Simulation summary

- HgNbO3 (space group I4122, tetragonal): HSE06 theoretical energy gap 3.94 eV
- MgAgGe (space group P4/nmm, tetragonal): r²SCAN atomic volume 18.9 Å^3/atom
- LiCaFeAs2 (space group P21/c, monoclinic): r²SCAN largest principal effective mass of holes 3.14 m_e, splitting between the top two valence bands at the VBM 0.17 eV, minimum CB to CB+1 separation ΔE_min around the CBM 0.03 eV, minimum VB1–VB2 splitting over states near the VBM 0.00 eV, energy separation between the CBM and the opposite-spin conduction band edge 0.00 eV, energy separation between the VBM and the opposite-spin valence band edge 0.00 eV
- filled β-cristobalite-type CsTaN2: r2SCAN, of the electrons alone, at long wavelengths optical refractive index 2.390, n_max − n_min 0.000
- Zn2NCl (space group Ima2, orthorhombic): the Wannier-Mott model (on r2SCAN's masses and permittivity) Wannier exciton Bohr radius aX 11.9 Å, exciton binding energy in the hydrogenic Wannier model 0.138 eV
- CaCO3 (space group P21, monoclinic): HSE06 theoretical energy gap 6.95 eV
- Nd2Ti2O5Se2 (space group I4/mmm, tetragonal): r²SCAN ρ 5.67 g/cm3, formation energy ΔEcp relative to the most competing phases 10 meV atom⁻¹
- Y2InTe6 (space group I4/mmm, tetragonal): vdW-DF-cx magnetic moment per atom 0.00 μB per atom
- CsScSn2O6 (space group P2/m, monoclinic): r2SCAN+rVV10 shear modulus of elasticity 33.5 GPa, Young's modulus E 85.9 GPa
- In3NbMoS4 (space group P3m1, trigonal): r²SCAN width of the spectral range with hyperbolic behavior 0.63 eV, CIELAB chroma 13, perceptual lightness L* 72, a* value 13, CIE 1976 colour parameter b* 0.00, minimum plasma energy over polarizations 0.62 eV
- NaIO2F2 (space group Cmcm, orthorhombic): r²SCAN ρ 3.92 g/cm3, formation energy ΔEcp relative to the most competing phases -68 meV atom⁻¹, atomization energy per atom 3.13 eV/atom
- Hg3In2Se6 (space group C2): optB86b-vdW ρ 6.73 g/cm3, formation energy ΔEcp relative to the most competing phases 22 meV atom⁻¹
- PdTl (space group P6/mmm, hexagonal): phonons alone in PBEsol, at 300 K electronic mean free path ℓ at T = 300 K 11.5 nm
- Li3Zn3PTe3 (space group Cmc21, orthorhombic): HSE06 theoretical smallest valence-to-conduction band separation at the same k-point 2.10 eV, theoretical band gap with SOC 1.90 eV, ρ 4.55 g/cm3, formation energy ΔEcp relative to the most competing phases 94 meV atom⁻¹
- Zn2InN2F (space group I-4m2, tetragonal): HSE06 theoretical energy gap 1.63 eV
- Na3AgS2 (space group Ibam, orthorhombic): rev-vdW-DF2 formation energy from the elements -0.91 eV/atom
- K3SrSn (space group Cmcm, orthorhombic): r2SCAN+rVV10 formation energy from the elements -0.27 eV/atom
- BiGaO3 (space group Cm): r²SCAN (remark: without LO-TO splitting) highest Γ-point phonon frequency 650 cm^-1
- ordered Sn0.5Si0.5 (space group P63mc, hexagonal): HSE06+D3 static dielectric constant 12.9
- Li2MgZn (space group Fm-3m): r²SCAN ρ 2.58 g/cm3, formation energy ΔEcp relative to the most competing phases 48 meV atom⁻¹, atomization energy per atom 1.67 eV/atom, DOS at the Fermi level 0.33 per eV per atom
- Na4Nb3SbO12 (space group R3c): r²SCAN formation energy from the elements -2.50 eV/atom
- NaLiAuIn (space group F-43m): r²SCAN width of the transparency window above the lowest plasmon 0.00 eV, width of the spectral range with hyperbolic behavior 0.00 eV, CIELAB chroma 56, perceptual lightness L* 89, a* value -9, CIE 1976 colour parameter b* 56
- Ag2S (space group Cmcm): r2SCAN+rVV10 formation energy from the elements -0.11 eV/atom; vs lab value: Ag2S (α): formation enthalpy = -31.8 kJ/mol (298 K)
- scheelite-type AgReO4: r²SCAN static dielectric constant 8.2